compound & space group & system & theory & remark & work function φ [eV] & experiment \\
\hline
W2Mo & I4/mmm & (001) surface, 4.7 Å film & WC & - & 4.21 & - \\
LaPdGa3 & I-4m2 & (100) surface, 6.3 Å film & DFT (LDA) & - & 3.89 & - \\
WGeSi & I4mm & (100) surface plane, 8.1 Å slab & MS2 & - & 4.95 & - \\
NbHf$_{3}$N$_{4}$ & C2/m & (100) surface plane, 5.2 Å slab & DFT (r2SCAN) & - & 4.33 & - \\
NbB$_{2}$ & - & slab model of the (11-20) surface, t ≈ 9 Å, outermost Nb atoms replaced with Hf & DFT (PBE) & - & 4.63 & - \\
Ge2SSe3 & - & neutral Se vacancy (site 1 of 3) in a sheet, 36-atom cell & PBE+D3(BJ) & doubtful & 5.40 & - \\
Ta6Mo & C2/m & (001) surface, 7.2 Å film & DFT (r2SCAN) & - & 3.75 & - \\
NbTaP$_{2}$ & Pmm2 & (010) surface plane, 11.6 Å slab & DFT (PBEsol) & - & 4.64 & - \\
CaBGeP & - & slab model of the (100) surface, ~8 Å thick, indexed on the ordered crystal's axes, outermost Ge replaced by Pb & DFT (r2SCAN) & - & 3.66 & - \\
Nb$_{2}$AsP & Imm2 & (010) surface plane, 11.9 Å slab & r2SCAN+D3(BJ)-ATM & - & 4.59 & - \\
Pd$_{3}$Ir$_{2}$ & Immm & (001) surface plane, 20.3 Å slab & DFT (PBE) & - & 4.72 & - \\
Co$_{2}$GeSi & P2$_{1}$ & (001) surface plane, 13.7 Å slab & DFT (PBE) & - & 4.47 & - \\
Ga$_{2}$InTl$_{3}$C$_{3}$ & P-62m & (10-10) surface plane, 21.4 Å slab & DFT (PBEsol) & - & 3.78 & - \\
AlZnPdSc & F-43m & (110) surface plane, 9.0 Å slab & DFT (LDA) & - & 3.94 & - \\
SnCuO$_{2}$ & P4mm & two-dimensional crystal, 1-layer & rev-vdW-DF2 & doubtful & 5.33 & - \\
PtVSi & F-43m & (110) surface plane, 8.2 Å slab & DFT (PBEsol) & - & 4.64 & - \\
AgAu & R-3m & (11-20) surface plane, 4.3 Å slab & vdW-DF & - & 4.75 & - \\
Co$_{2}$PdSi$_{6}$ & P-3m1 & (10-10) surface plane, 13.1 Å slab & DFT (r2SCAN) & - & 4.95 & - \\
Ta2BP & R-3m & (11-20) surface, 8.3 Å film & revPBE & - & 4.14 & - \\
IrTiSi & Pnma & (010) surface plane, 3.8 Å slab & DFT (PBEsol) & - & 4.64 & - \\
Ti$_{3}$O$_{5}$ & - & slab model of the (001) surface, t ≈ 10 Å, outermost Ti atoms replaced with W & DFT (PBEsol) & - & 4.45 & - \\
TiSi2-type TiGe$_{2}$ & - & (001) surface plane, 13.1 Å slab & DFT (LDA) & - & 4.39 & - \\
fluorite-type CoSi2 & Fm-3m & (111) surface, 12.3 Å film & DFT (PBE) & - & 5.03 & CoSi2 (Fm-3m): work function = 4.4 eV (approximate mid-value of reported values) \\
ZnMgO$_{2}$ & Cmmm & (100) surface plane, 11.6 Å slab & DFT (PBE) & - & 5.31 & - \\
AlCu$_{5}$ & P2/m & (001) surface plane, 12.6 Å slab & DFT (PBE) & - & 4.87 & - \\
WC-type MoN & - & (11-20) surface plane, 5.7 Å slab & rev-vdW-DF2 & - & 4.42 & MoN (phase not stated): work function = 5.33 eV (capacitor top electrode material) \\
FeB-type TiSi & Pnma & (100) surface plane, 9.7 Å slab & DFT (PBEsol) & - & 3.02 & - \\
PdNiSi2 & Pmm2 & (110) surface, 4.6 Å film & DFT (r2SCAN) & - & 4.87 & - \\
Fe$_{2}$YSi$_{2}$ & I4/mmm & (100) surface plane, 3.9 Å slab & DFT (PBEsol) & doubtful & 4.36 & - \\
Sn & - & slab model of the (111) surface, t ≈ 8 Å, outermost Sn atoms replaced with Ag & DFT (PBEsol) & - & 4.29 & - \\
LiAg & I41/amd & (001) surface, 9.1 Å film & PBE+D4 & - & 3.34 & - \\
rock-salt NbC & Fm-3m & (110) surface, 7.9 Å film & DFT (PBE) & - & 3.75 & NbC (Fm-3m): work function = 3.8 eV \\